Simulation summary

a-HfO2 with a surface OH coverage of 6.7 per nm², GaCl3 adsorbed on a full inhibitor layer of aniline (bound by aniline + OH* → C6H6N* + H2O; 4.2 per nm²), less one molecule per cell,, surface cell area 1.19 nm² | transition-state theory on ωB97M-V//r²SCAN+rVV10 (remark: not checked against measurements; one patch of a glass that a learned potential made; with estimated vibrations) | Arrhenius activation energy for molecular desorption (250 °C): 1.16 eV | log10 k_des (k_des in s⁻¹) for desorption of the intact molecule at 150 °C: 4.0 | log10 k_des (k_des in s⁻¹) for desorption of the intact molecule at 250 °C: 6.6 | log10 k_des (k_des in s⁻¹) for desorption of the intact molecule at 350 °C: 8.4
methylated amorphous SiO2 (a model of SiOCH), with 2.8 Si-CH3 and 1.4 OH per nm², bis(N,N'-diisopropylacetamidinato)manganese adsorbed on a full inhibitor layer of (dimethylamino)trimethylsilane (bound by SiMe3(NMe2) + H* → SiC3H9* + C2H7N; 0.7 per nm²), 1.45 nm² cell | transition-state theory on ωB97M-V//r²SCAN+rVV10 (remark: not checked against measurements; one patch of a glass that a learned potential made; the slab may have a lower form; with estimated vibrations) | Arrhenius activation energy for molecular desorption (250 °C): 1.02 eV | log10 k_des (k_des in s⁻¹) for desorption of the intact molecule at 150 °C: 7.8 | log10 k_des (k_des in s⁻¹) for desorption of the intact molecule at 250 °C: 10.1 | log10 k_des (k_des in s⁻¹) for desorption of the intact molecule at 350 °C: 11.7
clean (110) surface of tungsten, MoCl5 adsorbed on a full inhibitor layer of imidazole (bound by imidazole → C3H3N2* + ½ H2; 6.1 per nm²), surface cell area 1.48 nm² | transition-state theory on optB88-vdW//r²SCAN+rVV10 (remark: not checked against measurements; each molecule is taken to wait as the bound ion; the adsorbed precursor is ionized, so this holds only at about one per cell; with estimated vibrations) | Arrhenius activation energy for molecular desorption (400 °C): 2.98 eV | log10 k_des (k_des in s⁻¹) for desorption of the intact molecule at 250 °C: -11.9 | log10 k_des (k_des in s⁻¹) for desorption of the intact molecule at 400 °C: -5.5 | log10 k_des (k_des in s⁻¹) for desorption of the intact molecule at 550 °C: -1.4
bare TiN(100), MoCl5 adsorbed on a full inhibitor layer of octylphosphonic acid (bound by OctPO3H2 → PC8H18O3* + ½ H2; 5.0 per nm²), 1.78 nm² cell | transition-state theory on optB88-vdW//r²SCAN+rVV10 (remark: not checked against measurements; the adsorbed precursor is ionized, so this holds only at about one per cell; with estimated vibrations) | Arrhenius activation energy for molecular desorption (400 °C): 0.98 eV | log10 k_des (k_des in s⁻¹) for desorption of the intact molecule at 250 °C: 7.4 | log10 k_des (k_des in s⁻¹) for desorption of the intact molecule at 400 °C: 9.5 | log10 k_des (k_des in s⁻¹) for desorption of the intact molecule at 550 °C: 10.8
clean (0001) surface of ruthenium, tris(acetylacetonato)rhodium adsorbed, surface cell area 1.57 nm² | transition-state theory on r²SCAN+rVV10 (remark: crowded by its periodic images; the adsorbed molecule has a nearly broken bond) | Arrhenius activation energy for molecular desorption (250 °C): 4.67 eV | log10 of the pre-exponential factor for molecular desorption in s⁻¹ at 250 °C: 22.6 | log10 k_des (k_des in s⁻¹) for desorption of the intact molecule at 150 °C: -33.1 | log10 k_des (k_des in s⁻¹) for desorption of the intact molecule at 250 °C: -22.4 | log10 k_des (k_des in s⁻¹) for desorption of the intact molecule at 350 °C: -15.2 | log10 k_des (k_des in s⁻¹) for desorption of the intact molecule at 450 °C: -10.0